Computed values

1. reduced-density amorphous InGaZnO$_4$ (ρ = 5.53 g cm⁻³), O atom (neighbours Ga at 1.83 Å (which has 4 O), Ga at 1.89 Å (4 O), In at 2.20 Å (6 O)), melt-quench model no. 5, without defects: LAK ΔSCF on r²SCAN geometries (remark: not checked against measurements; a learned potential made the glass) ΔBE(O 1s) relative to the O mean in the defect-free film 0.10 eV
2. Si$_{0.5}$Ge$_{0.5}$(100)-2×1 with one H per dimer atom, post-replacement of 1.6 H/nm² with I, 1.23 nm² supercell: r²SCAN+rVV10 (remark: from a provisional projection; one random arrangement of the alloy) mean I-Ge ICOHP for added I bonded to 1 Ge -4.89 eV, mean ICOBI per I–Ge bond, added I with 1 Ge neighbors 0.91